DFT results

CsY2TlTe4 (space group P-6m2)
functional: TASK
theoretical band-gap energy: 2.23 eV

PtNiO4 (space group P-3m1), ε_[0001] = -3%, uniaxial
functional: rVV10
atomic volume: 10.8 Å³ per atom

Cd3MgSeTe3 (space group P3m1)
functional: hybrid DFT (HSE06)
length of lattice vector a: 4.549 Å
cell length c: 14.86 Å
density: 5.134 g/cm^3
average nearest-neighbour interatomic distance: 2.758 Å
smallest first-neighbour distance of magnesium: 2.782 Å
maximum first-shell bond length around magnesium: 2.801 Å

W4Ta5 (space group P-3m1)
functional: MS-PBEl
remark: doubtful: it includes the strain energy of another functional's geometry
E_form: -0.10 eV/atom

C10H4N4S4 (space group P21/c)
functional: HSE06+D3(BJ)
effective mass of electrons: 3.03 m_e

CO2 (space group P42/mnm), at a pressure of 4 GPa
functional: r2SCAN+D3(BJ)
remark: doubtful
directionally averaged hole effective mass (harmonic mean): 2.047 m_e

BaO (space group Pm-3m), in the SrO lattice
functional: DFT (LDA)
effective mass of electrons: 0.38 m_e
expt.: unstrained BaO (phase not stated): electron mass = 0.86 m_e (500 to 700 K, polaron, Hall mobility)

Pt2CoTi3Si3 (space group P3m1)
functional: hybrid DFT (HSE06)
remark: doubtful: it includes the strain energy of another functional's geometry
E_form: -0.45 eV/atom

orthorhombic BeSiN2 (space group Pna21), biaxially strained by -1.5% in the (010) plane, cell otherwise fixed
functional: DFT (LDA)
effective mass of electrons: 0.46 m_e

SnY3C (space group Pm-3m)
functional: rSCAN
atomic volume: 23.2 Å³ per atom

C14H4Br10 (space group P-1)
functional: r2SCAN+D3(BJ)
effective mass of electrons: 0.67 m_e

Bi2Ba3N7 (space group I4/mmm), in the Ba3Bi2O7 lattice
functional: DFT (LDA)
average DOS within approximately ±0.4 eV of the Fermi level: 1.062 states/eV per atom

Al3Ru4Nb (space group Cmmm)
functional: hybrid DFT (HSE06)
theoretical band-gap energy: 0.00 eV

CoOs4Hf5 (space group P4/mmm), biaxial ε∥ = +1.5%, (001) plane
functional: PBEsol+SOC
average DOS within approximately ±0.2 eV of the Fermi level: 0.355 states/eV per atom

Cu3Ga3SeS5 (space group P31m)
functional: HISS
theoretical minimum direct band gap: 2.021 eV

Sc8AsP5Se2 (space group Immm)
functional: DFT (r2SCAN)
theoretical band-gap energy: 0.00 eV

TaPt6Pb (space group Cmmm), Cmmm order
functional: DFT (r2SCAN)
density: 19.67 g/cm^3
average nearest-neighbour interatomic distance: 2.775 Å
length of lattice vector a: 5.720 Å
b-axis lattice constant: 16.99 Å
cell length c: 8.123 Å

SnY3Mg2 (space group P-3m1), biaxial ε∥ = +2.4%, (0001) plane
functional: DFT (r2SCAN)
ε⊥ (normal to the (0001) plane): -0.617 %

Mg6Rh2Pt (space group P-3m1)
functional: DFT-PBEsol
K0: 86 GPa

CoAl2Sn2 (space group C2/m)
functional: MACE-MPA-0 (machine-learned potential)
lowest zone-center optical phonon frequency (negative if imaginary): 59.73 cm-1

Zr2Si (space group I4/mcm), ε_[001] = +0.75%, uniaxial
functional: rMS-RPBEl
theoretical band-gap energy: 0.00 eV
expt.: unstrained Zr2Si (tetragonal, I4/mcm): band gap = 0 eV (metallic, no gap)

PbCu8 (space group I4/mmm)
functional: SCAN+rVV10
average DOS within approximately ±0.2 eV of the Fermi level: 0.286 states/eV per atom

NiPd2SiGe2 (space group P-4m2)
functional: DFT (LDA)
average DOS within approximately ±0.2 eV of the Fermi level: 0.308 states/eV per atom

Sb2O2Se (space group Immm), at a pressure of 2 GPa
functional: DFT (r2SCAN)
length of lattice vector a: 3.813 Å
b-axis lattice constant: 4.091 Å
cell length c: 12.99 Å
density: 5.811 g/cm^3
average nearest-neighbour interatomic distance: 2.354 Å
smallest first-neighbour distance of selenium: 2.848 Å